Simulation summary

β-ZrF4(100), reaction Zr* + 4 F* + 2 H2(g) → Zr vacancy + ZrH2F2(g) + 2 HF(g) at a top Zr atom (originally bonded to 6 F), 1.54 nm² cell / HSE06-D3(BJ)//r2SCAN+rVV10 (remark: r2SCAN+rVV10 missed its lab check on which materials etch) / net reaction energy per atom removed 7.35 eV
MgO (bulk) in Fm-3m, etch reaction MgO(s) + 2 Hhfac(g) → Mg(hfac)2(g) + H2O(g) / RPBE//r2SCAN+rVV10 (remark: only r2SCAN+rVV10 has a lab check's verdict) / net reaction energy per atom removed -0.56 eV
YF3 (bulk) in Pnma, etch reaction YF3(s) + NH3(g) → YF3(NH3)(g) / ωB97M-V//r2SCAN+rVV10 (remark: only r2SCAN+rVV10 has a lab check's verdict) / net reaction energy per atom removed 3.48 eV
fluorinated β-Ga2O3(010), with 11.6 F per nm², reaction Ga* + 3 F* + 2 Htfac(g) → Ga vacancy + GaF(tfac)2(g) + 2 HF(g) (tfac = trifluoroacetylacetonate) at a top Ga atom (originally bonded to 3 F and 2 O), 1.37 nm² cell / rev-vdW-DF2//r2SCAN+rVV10 (remark: r2SCAN+rVV10 missed its lab check on which materials etch; the surface is metastable, as it has a lower form) / net reaction energy per atom removed 3.21 eV
bulk Y2O3 in Ia-3, etch reaction 1/2 Y2O3(s) + 3 Hhfac(g) → Y(hfac)3(g) + 1.5 H2O(g) / ωB97M-V//r2SCAN+rVV10 (remark: only r2SCAN+rVV10 has a lab check's verdict) / net reaction energy per atom removed -0.77 eV
NiCl2 (bulk) in R-3m, etch reaction NiCl2(s) + 2 Hdmae(g) → Ni(dmae)2(g) + 2 HCl(g) (dmae = 2-dimethylaminoethoxide) / HSE06-D3(BJ)//r2SCAN+rVV10 (remark: only r2SCAN+rVV10 has a lab check's verdict; another spin state is close in energy) / net reaction energy per atom removed 2.65 eV
amorphous AlOF (a-AlOF), reaction Al* + 3 F* + 3 SiBr4(g) → Al vacancy + AlBr3(g) + 3 SiFBr3(g) at a top Al atom (originally bonded to 4 F and 2 O), restructured surface, 1.39 nm² supercell / r2SCAN+rVV10 (remark: this method missed its lab check on which materials etch; one site of one small amorphous model) / net reaction energy per atom removed 4.61 eV
fluorinated (-111) surface of monoclinic ZrO2 with 18.0 F atoms per nm², reaction Zr* + 4 F* + 2 Hhfac(g) → Zr vacancy + ZrF2(hfac)2(g) + 2 HF(g) at a top Zr atom (originally bonded to already come out onto the surface, 6.4 Å from its site, and has 6 F), restructured surface, 1.33 nm² supercell / ωB97M-V//r2SCAN+rVV10 (remark: r2SCAN+rVV10 missed its lab check on which materials etch; the surface has many rebuilt forms, and lower ones may exist; the surface is metastable, as it has a lower form) / net reaction energy per atom removed 2.02 eV